a-In–Ga–Zn–O with cation ratio In:Ga:Zn = 1:1:2, O atom (bonded to 1 In, 1 Ga and 1 Zn at 1.83 to 2.07 Å), defect-free quenched configuration #3; LAK on r2SCAN geometries (remark: such values missed their lab check; a learned potential made the glass); ¹⁷O quadrupolar coupling constant C_Q: 4.92 MHz
amorphous InGaZnO4 (cooled at 270 K/ps), O atom (bonded to 1 In and 2 Ga at 1.82 to 2.04 Å), defect-free, quenched sample 8; r2SCAN with semicore states (remark: such values missed their lab check; a learned potential made the glass); ¹⁷O quadrupolar coupling constant C_Q: 4.82 MHz
indium zinc oxide (amorphous, 1 In per 2 Zn), O atom (bonded to 3 In and 1 Zn; 3.51 Å from the defect) at interstitial H (charge -1; as a hydroxyl; nearest metals Zn at 2.4 Å, Zn at 2.5 Å, In at 2.6 Å, In at 2.6 Å and In at 2.8 Å); LAK on r2SCAN geometries (remark: such values missed their lab check; a learned potential made the glass; it may ionize in a larger cell; metals trap two of the electrons, and in HSE06 such forms are almost never as stable as charge +1; includes a lasting rearrangement of the glass); ¹⁷O quadrupolar coupling constant C_Q: 2.13 MHz
a-In–Ga–Zn–O with cation ratio In:Ga:Zn = 2:1:1, O atom (bonded to 2 Ga and 1 Zn; 2.72 Å from the defect) at an O vacancy holding one H (charge +1; as H on metal; the missing O was bonded to 2 In and 2 Zn; nearest metals Zn at 1.8 Å, Zn at 2.0 Å, In at 2.3 Å, In at 2.6 Å and Ga at 3.4 Å); LAK on r2SCAN geometries (remark: such values missed their lab check; a learned potential made the glass); ¹⁷O quadrupolar coupling constant C_Q: 3.96 MHz
amorphous Ga2O3, O atom (bonded to 3 Ga; 3.62 Å from the defect) (the lower in coupling of 2 such) at an O vacancy holding one H (charge -1; as H on metal; the missing O was bonded to 3 Ga; nearest metals Ga at 1.7 Å, Ga at 1.8 Å, Ga at 2.5 Å, Ga at 3.0 Å and Ga at 3.7 Å); r2SCAN (remark: such values missed their lab check; a learned potential made the glass; metals trap two of the electrons, and in HSE06 such forms are almost never as stable as charge +1); ¹⁷O quadrupolar coupling constant C_Q: -6.33 MHz; η (EFG): 0.63
a-In–Ga–Zn–O with cation ratio In:Ga:Zn = 1:2:1, O atom (bonded to 2 Ga and 1 Zn; 3.27 Å from the defect) at interstitial H (charge -1; as H on metal; nearest metals Zn at 1.6 Å, In at 2.2 Å, Ga at 2.2 Å, Ga at 3.3 Å and Zn at 3.6 Å); HSE06 on r2SCAN geometries (remark: such values missed their lab check; a learned potential made the glass; usually not the lowest form at this charge; includes a lasting rearrangement of the glass); ¹⁷O quadrupolar coupling constant C_Q: 4.11 MHz
a-In–Ga–Zn–O with cation ratio In:Ga:Zn = 1:1:4, O atom (bonded to 2 In and 2 Zn; 2.84 Å from the defect) at interstitial H (charge -1; as H on metal; nearest metals In at 1.8 Å, In at 2.0 Å, Zn at 3.0 Å, Zn at 3.0 Å and Zn at 3.2 Å); LAK on r2SCAN geometries (remark: such values missed their lab check; a learned potential made the glass; usually not the lowest form at this charge; includes a lasting rearrangement of the glass); ¹⁷O quadrupolar coupling constant C_Q: 2.03 MHz
amorphous In-Ga-Zn oxide (In:Ga:Zn = 2:2:1), O atom (neighbours Ga at 1.78 Å (which has 4 O), Zn at 2.00 Å (5 O), In at 2.08 Å (6 O); 3.02 Å from the defect) at interstitial H (charge -1; as H on metal; nearest metals Ga at 1.6 Å, Ga at 2.4 Å, Zn at 2.5 Å, Zn at 3.0 Å and In at 3.5 Å); LAK on r2SCAN geometries (remark: such values missed their lab check; a learned potential made the glass; usually not the lowest form at this charge; includes a lasting rearrangement of the glass; the sign means little, as η is near 1); ¹⁷O quadrupolar coupling constant C_Q: -3.72 MHz; η (EFG): 0.97
indium gallium oxide (amorphous, 3 In per 1 Ga), O atom (bonded to 4 In at 2.18 to 2.31 Å) (the higher in coupling of 2 such), defect-free quenched configuration #2; r2SCAN (remark: such values missed their lab check; a learned potential made the glass); ¹⁷O quadrupolar coupling constant C_Q: -2.61 MHz; η (EFG): 0.40
indium gallium oxide (amorphous, 2 In per 1 Ga), O atom (bonded to 1 In and 2 Ga; 3.68 Å from the defect) at interstitial H (charge +1; as a hydroxyl; nearest metals Ga at 2.5 Å, Ga at 2.6 Å, Ga at 2.6 Å, In at 2.8 Å and In at 2.9 Å); HSE06 on r2SCAN geometries (remark: such values missed their lab check; a learned potential made the glass); ¹⁷O quadrupolar coupling constant C_Q: 4.39 MHz
amorphous In-Ga-Zn oxide (In:Ga:Zn = 1:3:2), O atom (bonded to 1 In, 1 Ga and 2 Zn; 2.58 Å from the defect) at an O vacancy holding two H (charge 0; as two H on metals; the missing O was bonded to 1 Ga and 3 Zn; nearest metals Ga at 1.8 Å, Zn at 2.0 Å, Zn at 2.2 Å, Zn at 2.2 Å and Ga at 3.0 Å); HSE06 on r2SCAN geometries (remark: such values missed their lab check; a learned potential made the glass; the sign means little, as η is near 1); ¹⁷O quadrupolar coupling constant C_Q: 3.38 MHz
amorphous In-Ga-Zn oxide (In:Ga:Zn = 10:1:1), O atom (bonded to 3 In; 2.92 Å from the defect) at an O vacancy (charge +2; the missing O was bonded to 4 In; nearest metals In at 2.1 Å, In at 2.4 Å, In at 2.6 Å, In at 2.6 Å and Zn at 3.4 Å); r2SCAN (remark: such values missed their lab check; a learned potential made the glass); ¹⁷O quadrupolar coupling constant C_Q: 4.28 MHz; η (EFG): 0.10
a-In–Ga–Zn–O with cation ratio In:Ga:Zn = 2:1:2, O atom (bonded to 3 In and 1 Zn; 2.64 Å from the defect) at an O vacancy holding one H (charge +1; as H on metal; the missing O was bonded to 3 In and 1 Ga; nearest metals Ga at 1.8 Å, In at 2.4 Å, In at 2.5 Å, In at 2.5 Å and Ga at 3.6 Å); r2SCAN (remark: such values missed their lab check; a learned potential made the glass); ¹⁷O quadrupolar coupling constant C_Q: -1.84 MHz; η (EFG): 0.63
indium zinc oxide (amorphous, 1 In per 1 Zn), O atom (bonded to 1 In and 2 Zn at 1.87 to 2.06 Å), defect-free quenched configuration #1; r2SCAN (remark: such values missed their lab check; a learned potential made the glass); ¹⁷O quadrupolar coupling constant C_Q: 3.89 MHz; η (EFG): 0.15